Calculated properties

Task: estimate the GGA-PBE result for ordered Hf0.5Zr0.5O2 (space group Pc) (uniaxially strained by -0.5% along [001]) (remark: doubtful: differences from other cells or methods may come from unequal k-meshes, smearings or other settings).
Answer: mean electron effective mass 1.98 m_e

Q: What does MACE-MPA-0 (machine-learned potential) give for CoPt7Ni6 (space group C2/m)?
A: The shear modulus (Hill average) is 86.70 GPa and the Young's modulus (Hill average) is 230.4 GPa.

Task: estimate the r2SCAN+D3(BJ) result for SeS2 (space group C2) (remark: doubtful).
Answer: hole mass (harmonic mean over directions) 0.730 m_e

Q: What does HSE give for HgZnSeTe (space group R3m) (under biaxial strain of -3% in the (10-10) plane)?
A: The computed smallest direct gap is 0.517 eV.

Task: estimate the PBE+D3(BJ) result for PtS2 (space group P-3m1).
Answer: lattice constant a 3.584 Å, lattice constant c 4.658 Å, density 8.309 g/cm³, mean distance to the nearest neighbour 2.395 Å, shortest distance from Pt to its first shell of neighbours 2.395 Å and longest distance from Pt to its first shell of neighbours 2.395 Å
Measurements on it find a = 3.55, c = 5.03 Å (CdI2 type (C6)) and a density of 7.66 g/cm³ (hexagonal, powder).

Task: estimate the PBE+D3(BJ) result for β-GaS (space group P63/mmc) (uniaxially strained by -0.75% along [1-100]).
Answer: energy relative to the unstrained cell 0.462 meV/atom and uniaxial stress, positive in tension -0.782 GPa

Q: What does GGA-PBEsol give for ZnNi3O4 (space group R-3m)?
A: The hole mass (harmonic mean over directions) is 1.431 m_e and the largest spin moment on one atom is 1.277 μB.

Task: estimate the SevenNet-0 (machine-learned potential) result for HfGeO4 (space group Cmmm) (constrained to the TiGeO4 lattice) (remark: without LO-TO splitting).
Answer: highest zone-center phonon frequency 880 cm-1